compound; case; method; remark; net magnetic moment (spin only) in charge state +1 [μB]
vacant O site with SH introduced, near the interface of amorphous SiO2 on amorphous InGaZnO4; distance from interface 1 into the amorphous InGaZnO4: 0.8 Å; HSE06; "one site in one model; the passivant doesn't stay bonded at the defect"; 0.00